Computed values

amorphous SiO2 with 4.1 Si-CH3 per nm², band of the symmetric C-H stretch of CH3 bonded to Si (6 modes per cell), lateral cell size 1.5 nm²; PBEsol (remark: such values missed their lab check in r2SCAN+rVV10; one small patch, and a learned potential made the glass); intensity-weighted centroid of the harmonic frequencies: 2969 cm-1
H/Si(001)-(2×1) (fully covered apart from the reacting sites), band of the symmetric B-Cl stretch of Cl bonded to B (mixed with the motion of the slab's own bonds; Si-B stretch of B bonded to two Cl and Si; one mode per cell) at the reacting site after the step BCl3(g) → BCl2* + Cl* (at the two atoms of one dimer (bare Si and bare Si)), lateral cell size 2.4 nm²; PBEsol (remark: the product may have lower forms); harm. freq.: 443 cm-1
hydroxylated α-Al₂O₃(0001) surface with 15.3 bridging OH groups per nm², band of the bend of OH bonded to two Al (the highest in wavenumber of 3 such; 5 modes per cell) at the reacting site before the step O-H* + MoCl5 → O-MoCl4* + HCl, lateral cell size 1.4 nm²; PBEsol (remark: such values missed their lab check in r2SCAN+rVV10); intensity-weighted centroid of the harmonic frequencies: 905 cm-1
wurtzite GaN in P6₃mc, Hᵢ–V_N complex, charge 0, Cs symmetry, local vibrational mode: the 2nd highest of 3, a bend or wag of H across its bonds to Ga and Ga; HSE06 at r2SCAN's lattice; harm. freq.: 842 cm-1